Simulation summary

At the r2SCAN with HSE06 band edges level, H in an interstitial position in monoclinic double perovskite Sr2CaMoO6 (growth conditions most conducive to defect formation) (remark: further charges may be stable) shows an energy of defect formation with the Fermi level at the gap centre of -0.25 eV.
According to r2SCAN with HSE06 band edges, a missing Se atom in Cu2Al2TeSe3 (C2) (Wyckoff position 4c at (0.25, 0.26, 0.75), growth conditions giving the defect its lowest formation energy) (remark: further charges may be stable) has an energy of defect formation with the Fermi level at the gap centre of 2.34 eV.